{"formula": "SrBiSe2F", "sg": "P4/nmm", "case": "(001) face, top layer Se, then Bi, from the bulk band edges", "xc": "r2SCAN+rVV10", "electron affinity [eV]": 4.8}
{"formula": "CaY2ZrO6", "sg": "R3", "case": "lithium at the calcium position", "xc": "r2SCAN with HSE06 band edges", "0–0 transition energy for electron capture starting from charge state 0 [eV]": 5.09, "Franck-Condon shift dFC for capture of an electron by a center of charge 0 [eV]": 1.21, "average phonon energy for electron capture in charge state 0 [meV]": 51, "Huang–Rhys factor (lower bound) for electron capture in the 0 charge state": 23.9, "classical NMP barrier (e⁻ capture, initial charge state 0) [eV]": 3.10, "free-to-bound emission peak (radiative electron capture, initial q = 0) [eV]": 3.88}
{"formula": "FeCo3", "sg": "P4/mmm", "case": "(102) face, top layer FeCo3, then FeCo3", "xc": "r²SCAN", "work function Φ [eV]": 5.1}
{"formula": "CsY(SeO4)2", "sg": "P-3m1", "xc": "r²SCAN", "heat of formation [eV atom⁻¹]": -1.7}
{"formula": "Li8PbO6", "sg": "R-3", "case": "O vacancy", "xc": "r2SCAN with HSE06 band edges", "remark": "further charges may be stable", "unpaired electron count at charge +2": 0.00, "unpaired electron count at charge +1": 1, "unpaired electron count at charge 0": 0.00}
{"formula": "Y4RhZn2Al", "sg": "R-3m", "case": "(10-11) face, top layer Y, then Zn, Y and Rh and, on the other side, top layer Al, then Y", "xc": "r²SCAN", "averaged surface energy E_surf [J/m²]": 1.34, "average isotropic surface stress (positive = tensile) [N/m]": 0.9}
{"formula": "hexagonal La2O3", "case": "zirconium at the lanthanum position complexed with hydrogen in an interstitial position", "xc": "PBE0", "transition level (2+/0) above Ev [eV]": 3.75, "transition level (0/2-) above Ev [eV]": 5.27}
{"formula": "Ge", "sg": "Fd-3m", "case": "Sn migration by the interstitial mechanism, diamond-cubic, charge 0", "xc": "r²SCAN", "remark": "The lowest form's or the saddle's largest moves, in the smaller cell and then in HSE06, add up to over 0.8 Å, so HSE06's value is less sure", "energy barrier for three-dimensional migration [eV]": 1.02}